Task: estimate the hybrid DFT (HSE06) result for the Sc-vacancy pair (Sc_Al–V_Al) in AlN (defect charge -2, electron spin 1/2, point symmetry ~C1).
Answer: summed spin population Σρ(Al) 0.01 electrons, summed spin population Σρ(N) 0.99 electrons and summed spin population Σρ(Sc) 0.00 electrons

Task: estimate the DD-PBE0 on HSE06 geometries result for Hf on Al's site next to Mg on Al's site in theta-Al2O3 in C2/m (charge +1, spin 1/2, on the Al site with 6 O at a mean 1.93 Å and the Al site with 6 O at a mean 1.93 Å, about C1 symmetry) (remark: HSE06, which gave the structure, may spread the hole too far).
Answer: summed spin population Σρ(Al) -0.01 electrons, summed spin population Σρ(Hf) 0.00 electrons, summed spin population Σρ(Mg) 0.00 electrons and summed spin population Σρ(O) 1.02 electrons